First-principles data

Zn at the (21-31) twin boundary in hcp Ru, solute on the Ru site 0.2 Å away from the interface plane, boundary area of 0.93 nm² per solute atom
functional: r²SCAN
remark: this method missed its lab check
solute binding energy relative to a substitutional site in bulk Ru, negative if bound: -0.63 eV